DFT results

transition-state theory on ωB97M-V//r²SCAN+rVV10 predicts that the etch step (*Si)SiH(OH)2 + H2O(g) → *SiH + SiH(OH)3(g) (H2O breaking the last Si-Si back bond) on Si(111) whose top-layer Si atoms each carry one H (1.15 nm² surface cell) (remark: r2SCAN+rVV10 missed its lab check on barriers) has a log10 of the reaction rate per free site (s⁻¹) from the gas at 1 Torr and 25 °C of -14.6, a log10 of the reaction rate per free site (s⁻¹) from the gas at 1 Torr and 250 °C of -7.5, a log10 of the reaction rate per free site (s⁻¹) from the gas at 1 Torr and 600 °C of -3.6, a log10 of the first-order rate constant in s⁻¹ for reaction of the adsorbed reactant at 25 °C of -9.8, a log10 of the first-order rate constant in s⁻¹ for reaction of the adsorbed reactant at 250 °C of -0.4 and a log10 of the first-order rate constant in s⁻¹ for reaction of the adsorbed reactant at 600 °C of 4.6.

transition-state theory on RPBE//r²SCAN+rVV10 gives the etch step (*Ge)2SiF2 + HF(g) → (*Ge)SiF3 + *GeH (HF breaking the Si-Ge back bond; once the site has reacted with 1 F2) on Si0.5Ge0.5(100)-(2×1) surface, each dimer atom capped by one F (bonded neighbors of one Si in the initial state: F (1.58 Å), F (1.59 Å), Ge (2.37 Å), Ge (2.37 Å), lateral cell area 1.22 nm²) (remark: r2SCAN+rVV10 missed its lab check on barriers; one random arrangement of the alloy) a log10 of the reaction rate per free site (s⁻¹) from the gas at 1 Torr and 25 °C of -18.7, a log10 of the reaction rate per free site (s⁻¹) from the gas at 1 Torr and 250 °C of -9.7 and a log10 of the reaction rate per free site (s⁻¹) from the gas at 1 Torr and 600 °C of -4.7.

transition-state theory on HSE06-D3(BJ)//r²SCAN+rVV10 with a ωB97M-V cluster correction gives the etch step (*O)3SiF + H2(g) → (*O)2SiHF + *OH (H2 breaking the Si-O back bond) on a-SiO2 (4.1 OH/nm²) (fourfold-coordinated Si, initially 1.58 Å from F and 1.60/1.61/1.63 Å from its O neighbors, 1.63 Å bond dissociates, 1.45 nm² simulation cell) (remark: r2SCAN+rVV10 missed its lab check on barriers; one patch of a glass that a learned potential made; one site of one small amorphous model; the reference surface relaxed to a lower form; the surface is metastable, as it has a lower form) a log10 of the reaction rate per free site in s⁻¹ from the gas phase at 1 Torr and 25 °C of -39.2, a log10 of the reaction rate per free site in s⁻¹ from the gas phase at 1 Torr and 250 °C of -20.7 and a log10 of the reaction rate per free site in s⁻¹ from the gas phase at 1 Torr and 600 °C of -11.0.

transition-state theory on ωB97M-V//r²SCAN+rVV10 gives the reaction H2(g) + Cl* → H* + HCl(g) (exchange with a surface group; the two bonds swap partners) at a surface Si atom at a step's edge on otherwise hydrogen-covered (000-1) face of 4H-SiC with bilayer steps (neighbouring Si atom carrying H, lateral cell area 2.62 nm²) (remark: not checked against measurements) a log10 of the reaction rate per free site in s⁻¹ from the gas at 1 Torr and 1100 °C of -4.8, a log10 of the reaction rate per free site in s⁻¹ from the gas at 1 Torr and 1350 °C of -3.2 and a log10 of the reaction rate per free site in s⁻¹ from the gas at 1 Torr and 1600 °C of -2.0.

transition-state theory on HSE06-D3(BJ)//r²SCAN+rVV10 with a CCSD(T) cluster correction gives the etch step (*N)2(*NH)SiF + HF(g) → (*N)2SiF2···*NH2 (HF adding across the Si-N back bond (to *NH); biaxially strained by +2%) on β-Si3N4(0001) with 6.0 NH2 and 6.0 NH per nm² (1.56 nm² cell) (remark: r2SCAN+rVV10 missed its lab check on barriers) a log10 of the reaction rate per free site in s⁻¹ from the gas phase at 1 Torr and 25 °C of -12.1, a log10 of the reaction rate per free site in s⁻¹ from the gas phase at 1 Torr and 250 °C of -6.0, a log10 of the reaction rate per free site in s⁻¹ from the gas phase at 1 Torr and 600 °C of -2.7, a base-10 logarithm of the first-order rate constant in s⁻¹ for reaction of the adsorbed reactant at 25 °C of -9.4, a base-10 logarithm of the first-order rate constant in s⁻¹ for reaction of the adsorbed reactant at 250 °C of -0.5 and a base-10 logarithm of the first-order rate constant in s⁻¹ for reaction of the adsorbed reactant at 600 °C of 4.2.

transition-state theory on HSE06-D3(BJ)//r²SCAN+rVV10 gives the etch step *AlF2 + HF(g) → *AlF2-F + H (on 1 O) (HF splitting its H-F bond) on amorphous Al2O3 with 7.2 × 10¹⁴ F atoms/cm² (one Al at the site, starting with bonds of 1.65 and 1.72 Å to F and of 1.79 and 1.82 Å to O, simulation cell of 1.11 nm²) (remark: not checked against measurements; a higher saddle may lie on the way; a lower path may exist; one patch of a glass that a learned potential made; one site of one small amorphous model; the surface is metastable, as it has a lower form) a log10 of the reaction rate per free site in s⁻¹ from the gas phase at 1 Torr and 250 °C of 1.5, a log10 of the reaction rate per free site in s⁻¹ from the gas phase at 1 Torr and 600 °C of 1.9, a base-10 logarithm of the first-order rate constant in s⁻¹ for reaction of the adsorbed reactant at 25 °C of -3.5, a base-10 logarithm of the first-order rate constant in s⁻¹ for reaction of the adsorbed reactant at 250 °C of 3.4 and a base-10 logarithm of the first-order rate constant in s⁻¹ for reaction of the adsorbed reactant at 600 °C of 7.2.

transition-state theory on ωB97M-V//r²SCAN+rVV10 gives the reaction GeCl2(g) + H* → GeHCl2* (insertion in a surface bond) at a surface Ge atom on H-passivated Ge(110) (1.36 nm² surface cell) (remark: not checked against measurements) a log10 of the reaction rate per free site in s⁻¹ from the gas at 1 Torr and 300 °C of -6.5, a log10 of the reaction rate per free site in s⁻¹ from the gas at 1 Torr and 400 °C of -5.3, a log10 of the reaction rate per free site in s⁻¹ from the gas at 1 Torr and 500 °C of -4.4, a log₁₀ of the first-order rate constant for reaction from the adsorbed state, in s⁻¹, at 300 °C of 1.1, a log₁₀ of the first-order rate constant for reaction from the adsorbed state, in s⁻¹, at 400 °C of 2.8 and a log₁₀ of the first-order rate constant for reaction from the adsorbed state, in s⁻¹, at 500 °C of 4.0.

transition-state theory on rev-vdW-DF2//r²SCAN+rVV10 predicts that the reaction H2(g) + CH3* → H* + CH4(g) (exchange with a surface group; the molecule's H atom bonds to the surface group's C atom, and the rest of the molecule stays on the surface) at a surface Ga atom on otherwise clean GaN(10-10) surface (neighbouring N atom carrying H, lateral cell area 1.32 nm²) (remark: not checked against measurements) has a log10 of the reaction rate per free site in s⁻¹ from the gas at 1 Torr and 700 °C of -2.3, a log10 of the reaction rate per free site in s⁻¹ from the gas at 1 Torr and 900 °C of -1.3 and a log10 of the reaction rate per free site in s⁻¹ from the gas at 1 Torr and 1100 °C of -0.7.

transition-state theory on HSE06-D3(BJ)//r²SCAN+rVV10 predicts that the ligand transfer Cl* + CH3COOH → CH3COO* + HCl, which hands CH3COO to a top Hf atom (originally bonded to 4 O and 3 Cl) on chlorinated monoclinic HfO2(-111), with 9.2 Cl per nm² (1.31 nm² cell) (remark: r2SCAN+rVV10 missed its lab check on barriers; includes the strain of a crowded layer) has a log10 of the reaction rate per free site (s⁻¹) from the gas at 1 Torr and 150 °C of -8.1, a log10 of the reaction rate per free site (s⁻¹) from the gas at 1 Torr and 250 °C of -6.5, a log10 of the reaction rate per free site (s⁻¹) from the gas at 1 Torr and 350 °C of -5.5, a log10 of the first-order rate constant in s⁻¹ for reaction of the adsorbed reactant at 150 °C of -2.4, a log10 of the first-order rate constant in s⁻¹ for reaction of the adsorbed reactant at 250 °C of 0.4 and a log10 of the first-order rate constant in s⁻¹ for reaction of the adsorbed reactant at 350 °C of 2.3.

transition-state theory on RPBE//r²SCAN+rVV10 gives the ligand transfer F* + HCOOH → HCOO* + HF, which hands HCOO to a top Ga atom (originally bonded to 3 F and 2 O) on fluorine-passivated β-Ga2O3(010) with 11.6 fluorine atoms per nm² (1.37 nm² surface cell) (remark: r2SCAN+rVV10 missed its lab check on barriers; a lower path may exist; the barrier may be largely the molecule's release from another site; the saddle may be that of another motion; the surface is metastable, as it has a lower form) a log10 of the reaction rate per free site (s⁻¹) from the gas at 1 Torr and 350 °C of -2.2, a log10 of the first-order rate constant in s⁻¹ for reaction of the adsorbed reactant at 150 °C of 2.2, a log10 of the first-order rate constant in s⁻¹ for reaction of the adsorbed reactant at 250 °C of 4.2 and a log10 of the first-order rate constant in s⁻¹ for reaction of the adsorbed reactant at 350 °C of 5.6.